Computed values

1. Y3Cu7Al2 (space group R-3m): r²SCAN ε″ (interband, 3 eV) 7.0, ε″ (interband, 5 eV) 9.2
2. Pd2Ag2Bi (space group C2/m, #12): r²SCAN ε″ (interband, 0.5 eV) 38, ε″ (interband, 0.75 eV) 38, ε″ (interband, 1 eV) 35, ε″ (interband, 1.25 eV) 26, ε″ (interband, 1.5 eV) 21, ε″ (interband, 2 eV) 16
3. Ba4YZn5 (space group P4/mmm, #123): r²SCAN ε″ (interband, 0.5 eV) 61, ε″ (interband, 0.75 eV) 38, ε″ (interband, 1 eV) 26, ε″ (interband, 1.25 eV) 19, ε″ (interband, 1.5 eV) 13, ε″ (interband, 2 eV) 11
4. MnFeZn2 (space group I4/mmm, #139): r²SCAN ε″ (interband, 0.5 eV) 41, ε″ (interband, 0.75 eV) 24, ε″ (interband, 1 eV) 19, ε″ (interband, 1.25 eV) 16, ε″ (interband, 1.5 eV) 15, ε″ (interband, 2 eV) 14